ordered Si0.5Sn0.5 (space group R3m, No. 160) was studied in AM05, where its hole eff. mass (directional harmonic avg.) equals 0.106 m_0.